We ran r2SCAN on Sr3Ag9S8 (P-3m1) and found that its crystal density is 5.69 g/cm^3, its E_hull (compound itself excluded from the hull) is 48 meV/atom, its cohesive energy per atom is 3.52 eV per atom and its electronic density of states at the Fermi level N(E_F) is 0.53 per eV per atom.
We ran r2SCAN+rVV10 on Cs3Ga13As10 (R-3) and found that its crystal density is 5.46 g/cm^3, its E_hull (compound itself excluded from the hull) is 17 meV/atom and its cohesive energy per atom is 3.21 eV per atom.